DFT results

Task: estimate the r2SCAN result for Zr$_{2}$V$_{3}$Al in R$\bar{3}$m, no. 166.
Answer: formation energy from the elements -0.1 eV/atom

Task: estimate the r2SCAN result for LaMg$_{4}$Ga$_{2}$ in P4$_{2}$/mnm, no. 136.
Answer: formation energy from the elements -0.3 eV/atom

Task: estimate the r2SCAN+U+rVV10 result for K$_{2}$CrBr$_{4}$ in P4/mmm, no. 123.
Answer: formation energy from the elements -1.5 eV/atom

Q: What does r2SCAN+rVV10 give for C$_{16}$H$_{26}$FeSe$_{2}$Si$_{2}$ in P$\bar{1}$, no. 2?
A: The formation energy from the elements is -0.1 eV/atom.

Task: estimate the r2SCAN+U result for NaV$_{3}$(PO$_{4}$)$_{3}$ in Ima2, no. 46.
Answer: formation energy from the elements -2.6 eV/atom

Q: What does r2SCAN give for LaIr$_{6}$Ge$_{4}$ in P$\bar{6}$m2, no. 187?
A: The formation energy from the elements is -0.5 eV/atom.

Task: estimate the r2SCAN+rVV10 result for Cs2ThSe3 in C2/m.
Answer: formation energy from the elements -1.8 eV/atom

Task: estimate the r2SCAN result for KTl$_{2}$AlF$_{6}$ in Fm$\bar{3}$m, no. 225.
Answer: formation energy from the elements -3.0 eV/atom